W (Im-3m), under a constant hydrostatic tension of 2 GPa, in shear on (112) along [-1-11], other stresses relaxed, stress and strain counted from the hydrostatic state by r²SCAN => distance between the W-W neighbours that the load stretches most (at 0% shear strain) 3.174 Å, distance between the W-W neighbours that the load stretches most (at 1.4% shear strain) 3.194 Å, distance between the W-W neighbours that the load stretches most (at 3.5% shear strain) 3.225 Å, distance between the W-W neighbours that the load stretches most (at 7% shear strain) 3.282 Å, distance between the W-W neighbours that the load stretches most (at 10.5% shear strain) 3.342 Å, distance between the W-W neighbours that the load stretches most (at 14% shear strain) 3.404 Å